When Pt substituting for Ta in L12 TaRh3 (space group Pm-3m) (1 in 8) is calculated with MACE-MPA-0 (machine-learned potential), the substitution energy is 2.84 eV.

When Zn substituting for Zr in monoclinic ZrO2 (space group P21/c) (1 in 8) is calculated with MACE-MPA-0+D3(BJ) (machine-learned potential), the substitution energy is 9.74 eV.